Computed values

With HSE06 on r2SCAN geometries, we obtain for an O atom (of a hydroxyl; neighbours Zn at 2.13 Å (which has 4 O), In at 2.24 Å (5 O), In at 2.31 Å (5 O); H at 0.974 Å; 0.97 Å from the defect) at interstitial H (charge -1; as a hydroxyl; nearest metals Zn at 2.6 Å, In at 2.6 Å, In at 2.7 Å, Ga at 3.0 Å and Ga at 3.1 Å) in amorphous multicomponent oxide with In, Ga and Zn cations in a mole ratio of 1:3:2 (remark: such values missed their lab check; a learned potential made the glass; metals trap two of the electrons, and in HSE06 such forms are almost never as stable as charge +1) a quadrupole coupling C_Q of ¹⁷O of -5.67 MHz and a field-gradient asymmetry η of 0.18. With HSE06, we obtain for the indium vacancy (V_In) in bixbyite In2O3 (space group Ia-3, No. 206) (charge +1, spin 1, on the In site with 6 O at a mean 2.19 Å, about C1 symmetry, nucleus: O with 3 In at 2.17 to 2.29 Å, with the most spin) (remark: a lower, rearranged state exists; the state is in doubt) a principal ¹⁷O hyperfine value (smallest in size) of 41.1 MHz, a principal ¹⁷O hyperfine value (middle in size) of 41.5 MHz, a principal ¹⁷O hyperfine value (largest in size) of -155 MHz and a core-polarization part of the isotropic ¹⁷O hyperfine coupling of 56.2 MHz. With transition-state theory on rev-vdW-DF2//r2SCAN+rVV10, we obtain for the reaction O-[C4H12NSi]* + MoOCl4 → O-MoCl4(O[C4H12NSi])* at a full inhibitor layer of bis(dimethylamino)dimethylsilane (bound by SiMe2(NMe2)2 + H* → SiC4H12N* + C2H7N; 2.1 per nm²) on amorphous SiO2 with 4.1 OH per 100 Å² of surface (cell footprint 1.45 nm², gas pressure set to 10 Pa) (remark: not checked against measurements; its electronic state is in doubt; one patch of a glass that a learned potential made; the adsorbed precursor is ionized, so this holds only at about one per cell; the slab has a lower form; with estimated vibrations) a log10 of the rate constant of the reaction from the adsorbed state in s⁻¹ (400 °C) of -4.9. Calculations on an N atom (bonded to 1 H at 1.01 Å and 3 Ga at 1.96 to 1.97 Å; bonded to the added H; 1.3 Å into the GaN from the interface at the N face (000-1) of GaN) at interstitial H (charge +1; 2.3 Å into the GaN from the interface at the N face (000-1) of GaN) in a stack of Al2O3/GaN(0001) interface with PBEsol ΔSCF on HSE06 geometries (remark: atoms' shifts narrowly missed their lab check; one small model of the interface; the glass has partly ordered) yield a core-level N 1s binding-energy shift (relative to the mean line inside the GaN without the defect) of 0.77 eV, an initial-state part of the N 1s shift (relative to the mean line inside the GaN without the defect) of 0.35 eV and a final-state (screening) part of the N 1s shift (relative to the mean line inside the GaN without the defect) of 0.42 eV. With HSE06 on r2SCAN geometries, we obtain for a Zn atom (bonded to 5 O at 1.89 to 2.33 Å) in melt-quenched amorphous InGaZnO4 (quench rate 3 K/ps) (pristine, quenched model 1) (remark: such values missed their lab check; a learned potential made the glass; the sign means little, as η is near 1) a quadrupole coupling C_Q of ⁶⁷Zn of -28.7 MHz. Calculations on the reaction Si-O + NH3 → Si-NH2 + H-O of one molecule with one Si-O bond in H-free amorphous silicon oxycarbide with 9 at.% C (Si42C10O64 model) (one representative site, d(Si–O) = 1.66 Å, ∠Si–O–Si = 129°, attacked Si bound to 3 O + 1 C, leaving O to 2 Si) with PBE0-D3(BJ) on r2SCAN+rVV10 geometries (remark: the glass is a bond-switching model) yield a calculated gap of the cell at Γ (before the molecule comes) of 7.16 eV, a calculated gap of the cell at Γ (with the molecule beside it, before it reacts) of 7.10 eV, a calculated gap of the cell at Γ (at the transition state) of 7.17 eV and a calculated gap of the cell at Γ (in the product) of 6.98 eV. With r2SCAN, we obtain for boron interstitial at the coincident-site interface joining RuAl(110) to the N-terminated TiN(111) face (solute at its lowest-energy site, one per 1.64 nm², with TiN strained 1.7% and -1.2% to fit a 13:21 surface-cell match at 11.3° rotation) (remark: an idealized interface, with no sites tried inside the TiN) a shortest B-N distance from the solute of 1.54 Å, a Bader charge of the B solute of 1.62 e and a Voronoi volume of the B solute of 6.7 Å³. With rev-vdW-DF2, we obtain for an ordered monolayer of the alkyne C10H18 (R-C≡CH → RCC* + ½ H2, R = octyl) on bare Mo(110) (3.58 molecules per nm², 1 per cell) (remark: this kind of calculation missed its lab check; such changes were mostly too negative) a change in work function on coating of -0.88 eV. With HSE06, we obtain for P substituting for In near the interface of Al2O3 with In-terminated InP(001) (0.9 Å into the InP from interface 1, the upper cation-terminated (001) face of InP against Al2O3, at a site bonded to 3 O + 2 P) (remark: one site in one model; a charge may be bound only by the small cell) a net spin moment (charge state -2) of 0.00 μB, a length of the P atom's shortest bond, to O (charge state -2) of 1.735 Å and an intrinsic atomic orbital (IAO) charge of the P atom (charge state -2) of 0.42 e. Calculations on an O atom (neighbours Ga at 1.83 Å (which has 4 O), Ga at 1.84 Å (3 O), Ga at 1.92 Å (5 O); 2.9 Å from the defect) at an O vacancy (charge +1; the missing O was bonded to 3 Ga; nearest metals Ga at 1.7 Å, Ga at 2.1 Å, Ga at 2.4 Å, Ga at 3.2 Å and Ga at 3.4 Å) in Ga2O3 in the amorphous state with LAK on r2SCAN geometries (remark: not checked against measurements; a learned potential made the glass; this form is never the stable one in HSE06) yield an isotropic ¹⁷O hyperfine coupling of -88.0 MHz, a principal ¹⁷O hyperfine value (smallest in size) of -79.0 MHz, a principal ¹⁷O hyperfine value (middle in size) of -79.0 MHz and a principal ¹⁷O hyperfine value (largest in size) of -105 MHz. With r2SCAN+rVV10, we obtain for W(CO)6 adsorbate on TiN(111) with a mixed O/O-H termination (2:1) that completely fills the next-layer N sites (1.08 intact molecules per nm²) (remark: an idealized termination) a deformation energy of the surface of 0.01 eV, a deformation energy of the adsorbate of 0.01 eV, an interaction energy of the deformed adsorbate and surface of -0.54 eV and a nonlocal dispersion term of the adsorption energy of -0.32 eV. With r2SCAN-D4/SMD//B3LYP-D4 with no outer waters, we obtain for the aqueous conversion of [Ni(C6H5O3)(H2O)4]⁺ (octahedral, triplet, ligand bound by 1 carbonyl O and 1 phenolic O) to [Ni(C6H5O3)(H2O)5]⁺ (octahedral, triplet, ligand bound by 1 carbonyl O) (balanced by liquid water; ligand, in any protonation state: maltolate) (remark: not checked against measurements) a standard Gibbs energy change at 25 °C of 28.8 kJ/mol. With r2SCAN+rVV10, we obtain for a free-standing (110) film of 7 cation layers cut from polar orthorhombic (Pca21) Hf0.5Zr0.5O2 (polar axis c, Hf and Zr in alternate planes, bare) (remark: this method missed its lab check) a change from the bulk in the spacing between cation layers 1 and 2 (counted from the face with the higher vacuum level) of -11.1 %, a change from the bulk in the spacing between cation layers 2 and 3 (counted from the face with the higher vacuum level) of 5.9 %, a change from the bulk in the spacing between cation layers 3 and 4 (counted from the face with the higher vacuum level) of -0.6 %, a change from the bulk in the spacing between cation layers 4 and 5 (counted from the face with the higher vacuum level) of -2.8 %, a change from the bulk in the spacing between cation layers 5 and 6 (counted from the face with the higher vacuum level) of 7.1 % and a change from the bulk in the spacing between cation layers 6 and 7 (counted from the face with the higher vacuum level) of -17.0 %. With rev-vdW-DF2, we obtain for AlBr2I on Al-terminated Al3Ti(110) (remark: this method missed its lab check) an adsorption energy (negative if bound) of -2.28 eV and a formation energy (against Al(s), HBr(g), HI(g) and H2(g)) of -5.18 eV. With optB88-vdW//r2SCAN+rVV10, we obtain for the reaction N-H* + BCl3 → N-BCl2* + HCl on amorphous Si2N2O substrate exposing 1.7 NH2, 3.4 OH and 3.4 NH sites per square nanometer (supercell area of 1.18 nm²) (remark: not checked against measurements; its edge-sharing tetrahedra may be unusually reactive; one patch of a glass that a learned potential made; the adsorbed by-product has given its proton to another atom; the slab has a lower form) a reaction energy (from the separated reactants to the adsorbed products) of -1.15 eV and a desorption energy of the gaseous product of 0.67 eV. Calculations on a Zn atom (bonded to 4 O at 1.91 to 2.11 Å) in amorphous multicomponent oxide with In, Ga and Zn cations in a mole ratio of 1:1:2 (pristine, quenched model 6) with HSE06 on r2SCAN geometries (remark: such values missed their lab check; a learned potential made the glass) yield a quadrupole coupling C_Q of ⁶⁷Zn of 24.4 MHz. Calculations on an isolated neutral O–Sr atom pair (most stable electronic state found, E = 0 for the dissociated atoms) with scalar-relativistic PBE0 (remark: not checked against measurements) yield an interaction energy (1.6 Å apart) of -2.654 eV. With r2SCAN, we obtain for the oxygen vacancy (V_O) in monoclinic HfO2 (space group P21/c, No. 14) (defect charge +2, O site with CN = 3, host d(O–Hf) = 2.04–2.14 Å) (remark: such values missed their lab check, which had only other elements; the frozen core may make Hf's shifts 10 to 20% too large) an initial-state Hf 4f binding-energy shift from the perfect crystal (mean over 2 atoms 2.3 Å from the defect's centre, the lower in value of 2 sorts there) of 0.52 eV, an initial-state Hf 4f binding-energy shift from the perfect crystal (one atom 2.3 Å from the defect's centre, the higher in value of 2 sorts there) of 0.60 eV, an initial-state Hf 4f binding-energy shift from the perfect crystal (one atom 3.6 Å from the defect's centre) of 0.41 eV and an initial-state Hf 4f binding-energy shift from the perfect crystal (one atom 4.2 Å from the defect's centre) of 0.59 eV. Calculations on an O atom (bonded to 2 Ga and 2 Zn; 2.87 Å from the defect) at interstitial H (charge -1; as H on metal; nearest metals Ga at 1.6 Å, Ga at 2.9 Å, Ga at 3.1 Å, In at 3.2 Å and In at 3.2 Å) in amorphous multicomponent oxide with In, Ga and Zn cations in a mole ratio of 1:4:1 with LAK on r2SCAN geometries (remark: such values missed their lab check; a learned potential made the glass; usually not the lowest form at this charge; includes a lasting rearrangement of the glass) yield a quadrupole coupling C_Q of ¹⁷O of 2.67 MHz. Calculations on an O atom (bonded to 3 In and 1 Zn; 3.07 Å from the defect) (the highest in coupling of 3 such) at interstitial H (charge -1; as a hydroxyl; nearest metals Zn at 2.3 Å, Zn at 2.5 Å, In at 2.6 Å, In at 2.6 Å and In at 2.9 Å) in amorphous multicomponent oxide with In, Ga and Zn cations in a mole ratio of 3:1:2 with LAK on r2SCAN geometries (remark: such values missed their lab check; a learned potential made the glass; it may ionize in a larger cell; metals trap two of the electrons, and in HSE06 such forms are almost never as stable as charge +1) yield a quadrupole coupling C_Q of ¹⁷O of 4.10 MHz. Calculations on gas-phase negative ion formation via e⁻ + VOF2 → VF2 + O⁻ with CCSD(T)//ωB97X-D3(BJ) (remark: not checked against measurements; some of this molecule's thresholds have a large triples correction) yield a thermochemical threshold energy at 0 K of 4.72 eV. With RPBE on rescaled rev-vdW-DF2 geometries, we obtain for Ni in place of one Si atom 4.9 Å below the Ni/Si-terminated NiSi(111) surface (b < a < c setting) (remark: the same calculation in rev-vdW-DF2 missed its lab check on pure metals) a substitution energy (Ni taken from ferromagnetic solid Ni, Si returned to solid Si) of 1.31 eV. With transition-state theory on rev-vdW-DF2//r2SCAN+rVV10 (no better than guessing on published processes), we obtain for the initial uptake of tricarbonyl(2,3-dimethylbutadiene)ruthenium after the inhibitor bis(dimethylamino)dimethylsilane (100 Pa; a full layer wherever it stays) on clean Ru(0001) vs. SiOCH modelled as methylated a-SiO2 with 2.8 Si-CH3/nm² and 1.4 OH/nm² (precursor supplied at 10 Pa) (remark: this method missed its lab check on sticking probabilities; first steps on ideal surfaces, not a film's selectivity; one patch of a glass that a learned potential made; the slab may have a lower form; this approach missed its lab check on selectivity; uptake on Ru(0001) may be too high; uptake on SiOCH may be too high) a log10 of the uptake rate on Ru(0001) over that on SiOCH (150 °C) of 3.0, a log10 of the uptake rate on Ru(0001) over that on SiOCH (250 °C) of 2.4 and a log10 of the uptake rate on Ru(0001) over that on SiOCH (350 °C) of 2.0. With RPBE on r2SCAN+rVV10 geometries, we obtain for single Hf atom on freestanding 1H-MoS2 monolayer with an S divacancy formed by removing the top and bottom S atoms of one column (remark: the same calculation in r2SCAN+rVV10 missed its lab check) a binding energy (at its deepest site, against the free atom, positive if bound) of 5.28 eV, an energy relative to the free atom (at the transition state for passing through) of -1.11 eV, an energy relative to an adatom on the pristine sheet (at its deepest site) of -3.35 eV and an energy relative to an adatom on the pristine sheet (at the transition state for passing through) of 0.82 eV. With r2SCAN ΔSCF on r2SCAN+rVV10 geometries, we obtain for an Al atom (bonded to 3 C, and to N of the surface) of intact adsorbed AlMe3 on Si3N4 (amorphous, 4.3 NH2 + 4.3 NH per nm²) (θ = 0.86 nm⁻²) (remark: its lab check passed, but had no case like this; one small patch, and a learned potential made the glass; the surface is metastable, as it has a lower form; its calibration, in a metal, may not carry over) a core-level Al 2p3/2 binding energy (from the vacuum level of the adsorbate-free surface, calibrated to one measured line) of 76.28 eV. With RPBE//rev-vdW-DF2, we obtain for CH3CHCH2* dissociation to CH3CCH2* and H* on the Mo/N termination of β-Mo2N(001) (remark: not checked against measurements) a reaction energy (each species adsorbed separately) of -0.05 eV. Calculations on V_O with NH added, near the amorphous Al2O3/amorphous InGaZn4O7 interface (within non-crystalline Al2O3, 0.1 Å from interface no. 1) with TASK (remark: one site in one model; a metastable level in HSE06; the passivant doesn't stay bonded at the defect; includes a wider rearrangement of the stack; the same calculation in HSE06 missed its lab check) yield a transition level above valence band of amorphous InGaZn4O7 (+2/+1) of 0.87 eV. Calculations on F at the coincidence interface of Rh(111) with N-terminated wurtzite AlN(000-1) (one solute atom per 0.75 nm², matched at 4:3 surface cells, rotated by 30°, AlN strained by -0.1% and -0.1%) with r2SCAN (remark: not checked against measurements; an idealized interface, with no sites tried inside the AlN) yield a segregation energy from a substitutional site in bulk Rh (negative if bound) (most stable site) of -1.73 eV. Calculations on the third transition state in the aqueous oxidation of the Ga-As bond of Ga(OH)2(H2O)-AsH2 (a cluster model of GaAs) by H2O2 (4 further explicit waters, etchant at 1 mol/L, multistep oxidation; at this point: Ga-O forms and Ga-As breaks) with B3LYP-D4/C-PCM yield a Ga-As distance (bond to the leaving group) of 2.565 Å, a magnitude of the imaginary frequency of 82 cm-1, a Ga-O distance (forming bond) of 2.941 Å and an angle between the forming bond and the bond to the leaving group of 178 degrees. With RPBE, we obtain for Pd2YSi2 (space group I4/mmm, No. 139) (remark: not checked against measurements) a product ρλ of resistivity and mean free path (constant mean free path, along a) of 15.3 ×10⁻¹⁶ Ω m², a product ρλ of resistivity and mean free path (constant mean free path, along c) of 7.71 ×10⁻¹⁶ Ω m² and a product ρλ of resistivity and mean free path (constant mean free path, averaged over directions) of 11.5 ×10⁻¹⁶ Ω m². Calculations on H2 adsorbed on a full inhibitor layer of acetylacetone (enol) (bound by Hacac → C5H7O2* + ½ H2; 2.7 per nm²) on bare W(110) surface (supercell area of 1.48 nm²) with r2SCAN+rVV10 yield a change in the cell's dipole moment on adsorption (positive if its positive end points outward) of 0.00 e Å, a change in work function on adsorption of 0.01 eV, a zero-point correction to the adsorption energy of 0.04 eV and a harmonic entropy of adsorption (250 °C, 1 bar) of -64 J/(mol K). With r2SCAN+rVV10, we obtain for an interstitial gold atom (Au_i) in molybdenite (MoS2) (space group P63/mmc, No. 194) a Bader charge of the Au atom (defect charge +1) of 0.27 e.